Crystal  Space group  Case  Theory  Result
double perovskite LiLa2MoO6  -  -  HSE  computed VBM–CBM gap 1.64 eV
Sr2CoRuO6  C2/m  -  r²SCAN  net magnetization 0.00 Bohr magnetons per atom
Mg4Pt2Ag  Immm  no spin  r²SCAN  E_f -0.60 eV/atom
Ta2NbTe6  C2/m  -  r2SCAN+rVV10  shear modulus G 26 GPa; elastic modulus 65 GPa